DFT results

| Compound | Functional | Remark | Result |
|---|---|---|---|
| R-3c LaCuO3(01-12) on I4/mmm ZrH2(101), fit 2 | r2SCAN+rVV10 | - | work of separation 6.86 J/m²; smallest cross-interface atomic separation 1.92 Å; junction contact potential 2.55 eV |
| hexagonal Zr (0001)/cubic PbS (111) interface | r2SCAN+rVV10 | this method failed a lab check: work of separation | work of separation 2.88 J/m² |